NbPd2Pt (Pmmn)
functional: r2SCAN
colour CIELAB (L*): 80
colour CIELAB (a*): 0.00
colour CIELAB (b*): -2
colour CIELAB (C*): 2

AgAtCl2 (C2/m)
functional: HSE06
computed band gap: 1.38 eV